Zr3N2S (No. 194)
functional: MACE-MPA-0 (machine-learned potential)
remark: without LO-TO splitting
top zone-centre optical mode: 443 cm^-1

cesium sodium rhodium chloride CsNa2RhCl6 (No. 148), 2 GPa
functional: PBEsol
remark: without LO-TO splitting
top zone-centre optical mode: 334 cm^-1